## Ru4NiAl5 (space group C2/m)
PBEsol results
N(E) within ~0.2 eV of EF: 0.539 states/eV per atom

## RhNi4 (space group I4/mmm), +1% biaxial strain in the (001) plane
PBEsol results
N(E) within ~0.2 eV of EF: 1.669 states/eV per atom
electron spin polarization in an energy window around EF: -52.15 %
largest single-site spin moment (m_max): 0.664 Bohr magnetons
M_orb for the most magnetic atomic species: 0.052 Bohr magnetons
strain energy per atom: 1.846 meV/atom
mean biaxial stress (tension positive): 2.543 GPa

## Ga3BN3Sb (space group Cm), at 9 GPa
WC results
N(E) within ~0.2 eV of EF: 0.228 states/eV per atom

## AlW8 (space group I4/mmm, #139)
PBEsol results
N(E) within ~0.2 eV of EF: 0.532 states/eV per atom

## MgZn2 (space group C2/c, #15), +0.5% biaxial strain in the (001) plane
WC results
N(E) within ~0.2 eV of EF: 0.241 states/eV per atom

## Gd3Pb7 (space group Cmmm)
HSE06 results
N(E) within ~0.2 eV of EF: 0.382 states/eV per atom
electron spin polarization in an energy window around EF: -0.43 %
largest single-site spin moment (m_max): 7.185 Bohr magnetons

## ScHfP2 (space group R-3m, #166)
N12 results
N(E) within ~0.2 eV of EF: 0.337 states/eV per atom
average electron speed at the Fermi level: 6.978 10⁵ m/s

## CdI2-type titanium ditelluride, +1% uniaxial strain along [11-20]
HISS results
N(E) within ~0.2 eV of EF: 0.235 states/eV per atom
average electron speed at the Fermi level: 4.436 10⁵ m/s